First-principles data

We ran DFT (r2SCAN) on monoclinic Sc6Ge2AsSe3 (C2/m) and found that its NN Sc–Ge separation is 2.67 Å, its NN Sc–As separation is 2.70 Å and its NN Sc–Se separation is 2.80 Å.